KCuZrS3 (Cmcm) / r2SCAN meta-GGA / effective electron mass in the a direction: 0.32 mₑ / electron effective mass me* along the c direction: 7.3 mₑ / electron effective mass me* along the b direction: 14 mₑ